Simulation summary

With HSE06-D3(BJ)//r2SCAN+rVV10, we obtain for a neutral S atom on P's site in H-covered GaP(001)-2×2 (one H on each dimer, 1.18 nm² cell) (remark: r2SCAN+rVV10 missed its lab check; its electronic state is in doubt) a segregation energy from the ninth to the seventh atomic layer (negative if favourable) of -0.01 eV.